DFT results

Formula  Space group  System  Functional  Remark  γ_surf [J m-2]
Hf2AgCu  P4mm  (110) surface, 14.1 Å film  BLYP  doubtful: it includes the strain energy of another functional's geometry  1.21